Computed values

PBEsol predicts that the band of the antisymmetric C-H stretch of CH3 bonded to N (the higher in wavenumber of 2 such; 9 modes per cell) at the reacting site after the step Zn-O-H* + Hf(NMe2)4 → Zn-O-Hf(NMe2)3* + HNMe2 (earlier: ZnMe2 binds at O-H and loses Me as CH4, then H2O replaces the grafted group's Me with OH, releasing CH4) on hydroxylated α-cristobalite SiO2(101) (single silanols, 4.9 OH/nm²) (1.6 nm² cell) (remark: such values missed their lab check in r2SCAN+rVV10; the product may have lower forms) has a harmonic wavenumber (intensity-weighted mean) of 2961 cm-1.